Within GGA-PBEsol, a 2-atom Bi cluster on Al(111) (lowest form found, unreacted with the surface) (remark: the same calculation in r2SCAN+rVV10 missed its lab check) is found to have an energy gain per atom on clustering of isolated adatoms (positive if clustering is favorable) of -0.07 eV, a detachment energy of one atom to an isolated adatom of -0.14 eV and a cluster binding energy per atom with respect to atoms in vacuum (> 0 if bound) of 3.17 eV.
Within GGA-PBEsol, the Mg_n cluster (n = 4) on a clean wurtzite ZnO(10-10) slab (lowest-energy isomer identified, without surface reaction) (remark: the same calculation in r2SCAN+rVV10 missed its lab check; rests on an intact structure that is metastable against reacting with the surface; the flat form isn't level) is found to have an energy gain per atom on clustering of isolated adatoms (positive if clustering is favorable) of -0.20 eV, a formation energy per atom relative to the bulk metal of -0.06 eV, a cluster binding energy per atom with respect to atoms in vacuum (> 0 if bound) of 1.78 eV and an E_frag (2 + 2 atoms, fragments adsorbed) of -1.32 eV.
a 2-atom W cluster on bare β-Si3N4(0001) (lowest form found, unreacted with the surface) was studied in GGA-PBEsol (remark: the same calculation in r2SCAN+rVV10 missed its lab check; an atom lies within the surface; the intact adatom is only metastable; rests on an intact structure that is metastable against reacting with the surface; the surface is metastable, as it has a lower form), where its energy gain per atom on clustering of isolated adatoms (positive if clustering is favorable) equals 0.28 eV and its detachment energy of one atom to an isolated adatom equals 0.56 eV.
cluster of 3 Nb atoms on Ta(110) (lowest-energy isomer identified, without surface reaction) was studied in RPBE (remark: the same calculation in r2SCAN+rVV10 missed its lab check), where its energy gain per atom on clustering of isolated adatoms (positive if clustering is favorable) equals 0.48 eV, its detachment energy of one atom to an isolated adatom equals 0.74 eV, its formation energy per atom relative to the bulk metal equals 0.46 eV and its cluster binding energy per atom with respect to atoms in vacuum (> 0 if bound) equals 5.92 eV.
Within r2SCAN+rVV10, cluster of 2 Mg atoms on Mo(110) (lowest-energy isomer identified, without surface reaction) (remark: this method missed its lab check) is found to have an energy gain per atom on clustering of isolated adatoms (positive if clustering is favorable) of 0.04 eV, a detachment energy of one atom to an isolated adatom of 0.08 eV, a formation energy per atom relative to the bulk metal of -0.54 eV and a cluster binding energy per atom with respect to atoms in vacuum (> 0 if bound) of 2.35 eV.
a 3-atom Co cluster on bare CoSi2(111), ending in a Si-Co-Si trilayer (lowest-energy isomer identified, without surface reaction) was studied in RPBE (remark: the same calculation in r2SCAN+rVV10 missed its lab check; the flat form isn't level), where its energy gain per atom on clustering of isolated adatoms (positive if clustering is favorable) equals -0.49 eV, its detachment energy of one atom to an isolated adatom equals 0.06 eV, its formation energy per atom relative to the bulk metal equals -0.03 eV and its cluster binding energy per atom with respect to atoms in vacuum (> 0 if bound) equals 4.38 eV.
Within rev-vdW-DF2, the MgO(100)-supported Fe_3 cluster (bare support) (lowest-energy isomer identified, without surface reaction) (remark: the same calculation in r2SCAN+rVV10 missed its lab check; a cluster changed between flat and heaped in this method; its magnetic state differs between methods; the flat form isn't level) is found to have an energy gain per atom on clustering of isolated adatoms (positive if clustering is favorable) of 1.06 eV, a detachment energy of one atom to an isolated adatom of 1.73 eV, a formation energy per atom relative to the bulk metal of 2.53 eV and a cluster binding energy per atom with respect to atoms in vacuum (> 0 if bound) of 2.50 eV.
Within GGA-PBEsol, a 3-atom Pd cluster on TiN(111), with a full layer of O in the places of the next N (lowest form found, unreacted with the surface) (remark: the same calculation in r2SCAN+rVV10 missed its lab check; an idealized termination) is found to have an energy gain per atom on clustering of isolated adatoms (positive if clustering is favorable) of 0.34 eV, a detachment energy of one atom to an isolated adatom of 0.74 eV, a formation energy per atom relative to the bulk metal of 2.33 eV and a cluster binding energy per atom with respect to atoms in vacuum (> 0 if bound) of 2.11 eV.
Within rev-vdW-DF2, a supported Au_6 cluster on 1L SnS2 (1T polytype) (lowest-energy isomer identified, without surface reaction) (remark: the same calculation in r2SCAN+rVV10 missed its lab check; rests on an intact structure that is metastable against reacting with the surface) is found to have an energy gain per atom on clustering of isolated adatoms (positive if clustering is favorable) of 0.76 eV and a detachment energy of one atom to an isolated adatom of 0.83 eV.
cluster of 4 Re atoms on Cu(111) (lowest-energy isomer identified, without surface reaction) was studied in GGA-PBEsol (remark: the same calculation in r2SCAN+rVV10 missed its lab check), where its energy gain per atom on clustering of isolated adatoms (positive if clustering is favorable) equals 2.86 eV, its detachment energy of one atom to an isolated adatom equals 4.37 eV, its formation energy per atom relative to the bulk metal equals 2.60 eV, its cluster binding energy per atom with respect to atoms in vacuum (> 0 if bound) equals 6.18 eV and its E_frag (2 + 2 atoms, fragments adsorbed) equals 4.43 eV.
a 4-atom Ru cluster on monolayer MoTe2 (lowest form found, unreacted with the surface) was studied in GGA-PBEsol (remark: the same calculation in r2SCAN+rVV10 missed its lab check; an atom lies within the surface; includes the cost of raising sunken adatoms to the surface; rests on an intact structure that is metastable against reacting with the surface), where its energy gain per atom on clustering of isolated adatoms (positive if clustering is favorable) equals -0.16 eV and its detachment energy of one atom to an isolated adatom equals 1.31 eV.
Within rev-vdW-DF2, a 5-atom Pt cluster on hydroxylated monoclinic HfO2(-111), with 2.3 terminal OH and 2.3 bridging OH per nm² (lowest form found, unreacted with the surface) (remark: the same calculation in r2SCAN+rVV10 missed its lab check; the flat form isn't level) is found to have an energy gain per atom on clustering of isolated adatoms (positive if clustering is favorable) of 0.44 eV, a detachment energy of one atom to an isolated adatom of 0.62 eV and a formation energy per atom relative to the bulk metal of 1.71 eV.
a supported Bi_4 cluster on 1L PtSe2 (1T polytype) (lowest-energy isomer identified, without surface reaction) was studied in rev-vdW-DF2 (remark: the same calculation in r2SCAN+rVV10 missed its lab check), where its energy gain per atom on clustering of isolated adatoms (positive if clustering is favorable) equals 1.58 eV, its detachment energy of one atom to an isolated adatom equals 2.45 eV, its cluster binding energy per atom with respect to atoms in vacuum (> 0 if bound) equals 2.43 eV and its E_frag (2 + 2 atoms, fragments adsorbed) equals 2.46 eV.
a 2-atom Zn cluster on bare rutile TiO2(110) (lowest form found, unreacted with the surface) was studied in rev-vdW-DF2 (remark: the same calculation in r2SCAN+rVV10 missed its lab check; depends on the slab's thickness), where its energy gain per atom on clustering of isolated adatoms (positive if clustering is favorable) equals 0.19 eV, its detachment energy of one atom to an isolated adatom equals 0.37 eV, its formation energy per atom relative to the bulk metal equals 0.63 eV and its cluster binding energy per atom with respect to atoms in vacuum (> 0 if bound) equals 0.48 eV.
Within r2SCAN+rVV10, the RuO2(110)-supported Fe_6 cluster (bare support) (lowest-energy isomer identified, without surface reaction) (remark: this method missed its lab check; rests on an intact structure that is metastable against reacting with the surface; the slab's magnetism may be an artefact) is found to have an energy gain per atom on clustering of isolated adatoms (positive if clustering is favorable) of 0.28 eV, a detachment energy of one atom to an isolated adatom of 0.37 eV, a formation energy per atom relative to the bulk metal of 0.45 eV, a cluster binding energy per atom with respect to atoms in vacuum (> 0 if bound) of 4.44 eV, an E_frag (4 + 2 atoms, fragments adsorbed) of 0.73 eV and an E_frag (3 + 3 atoms, fragments adsorbed) of 0.60 eV.
Within r2SCAN+rVV10, a 2-atom Zn cluster on α-cristobalite SiO2(101) with 2.4 OSiMe3 and 2.4 OH per nm² (lowest form found, unreacted with the surface) (remark: this method missed its lab check; an atom lies within the surface; may include a change of the surface itself; includes the cost of raising sunken adatoms to the surface; the flat form isn't level) is found to have an energy gain per atom on clustering of isolated adatoms (positive if clustering is favorable) of 0.01 eV and a detachment energy of one atom to an isolated adatom of 0.02 eV.
cluster of 5 Nb atoms on Ir(111) (lowest-energy isomer identified, without surface reaction) was studied in RPBE (remark: the same calculation in r2SCAN+rVV10 missed its lab check), where its energy gain per atom on clustering of isolated adatoms (positive if clustering is favorable) equals -0.33 eV, its detachment energy of one atom to an isolated adatom equals -0.25 eV, its formation energy per atom relative to the bulk metal equals 0.14 eV, its cluster binding energy per atom with respect to atoms in vacuum (> 0 if bound) equals 6.25 eV and its E_frag (3 + 2 atoms, fragments adsorbed) equals -0.16 eV.
Within HSE06+D3(BJ)//r2SCAN+rVV10, a 6-atom Co cluster on the bare, p(2×2)-reconstructed Si(100) surface with buckled dimers (lowest-energy isomer identified, without surface reaction) (remark: the same calculation in r2SCAN+rVV10 missed its lab check; an atom lies within the surface; the intact adatom is only metastable; a larger cell may hold a lower, longer shape; rests on an intact structure that is metastable against reacting with the surface; its magnetic state differs between methods) is found to have an energy gain per atom on clustering of isolated adatoms (positive if clustering is favorable) of 1.05 eV.
a 3-atom Sn cluster on a free monolayer of MoS2, with one top S in 16 missing (lowest form found, unreacted with the surface) was studied in rev-vdW-DF2 (remark: the same calculation in r2SCAN+rVV10 missed its lab check; each separated part has a vacancy of its own; the flat form isn't level), where its energy gain per atom on clustering of isolated adatoms (positive if clustering is favorable) equals -0.45 eV and its detachment energy of one atom to an isolated adatom equals -0.78 eV.
cluster of 6 Fe atoms on Ag(111) (lowest-energy isomer identified, without surface reaction) was studied in r2SCAN+rVV10 (remark: this method missed its lab check), where its energy gain per atom on clustering of isolated adatoms (positive if clustering is favorable) equals 0.95 eV, its detachment energy of one atom to an isolated adatom equals 1.13 eV, its formation energy per atom relative to the bulk metal equals 1.51 eV, its cluster binding energy per atom with respect to atoms in vacuum (> 0 if bound) equals 3.37 eV, its E_frag (4 + 2 atoms, fragments adsorbed) equals 2.20 eV and its E_frag (3 + 3 atoms, fragments adsorbed) equals 1.83 eV.
the ZrN(100)-supported Sb_5 cluster (bare support) (lowest-energy isomer identified, without surface reaction) was studied in r2SCAN+rVV10 (remark: this method missed its lab check; the flat form isn't level), where its energy gain per atom on clustering of isolated adatoms (positive if clustering is favorable) equals -0.12 eV, its cluster binding energy per atom with respect to atoms in vacuum (> 0 if bound) equals 3.37 eV and its E_frag (3 + 2 atoms, fragments adsorbed) equals 0.51 eV.
Within GGA-PBEsol, the AlN(10-10)-supported Re_4 cluster (bare support) (lowest-energy isomer identified, without surface reaction) (remark: the same calculation in r2SCAN+rVV10 missed its lab check) is found to have an energy gain per atom on clustering of isolated adatoms (positive if clustering is favorable) of 2.43 eV, a detachment energy of one atom to an isolated adatom of 3.53 eV, a formation energy per atom relative to the bulk metal of 2.96 eV, a cluster binding energy per atom with respect to atoms in vacuum (> 0 if bound) of 5.83 eV and an E_frag (2 + 2 atoms, fragments adsorbed) of 2.72 eV.
Within GGA-PBEsol, a 2-atom Mg cluster on bare TaC(100) (lowest form found, unreacted with the surface) (remark: the same calculation in r2SCAN+rVV10 missed its lab check) is found to have an energy gain per atom on clustering of isolated adatoms (positive if clustering is favorable) of 0.32 eV, a detachment energy of one atom to an isolated adatom of 0.64 eV, a formation energy per atom relative to the bulk metal of 0.18 eV and a cluster binding energy per atom with respect to atoms in vacuum (> 0 if bound) of 1.53 eV.
Sn_4/4H-SiC(0001) with each topmost Si atom capped by one H (lowest-energy isomer identified, without surface reaction) was studied in GGA-PBEsol (remark: the same calculation in r2SCAN+rVV10 missed its lab check), where its energy gain per atom on clustering of isolated adatoms (positive if clustering is favorable) equals 2.06 eV, its detachment energy of one atom to an isolated adatom equals 3.44 eV and its E_frag (2 + 2 atoms, fragments adsorbed) equals 4.14 eV.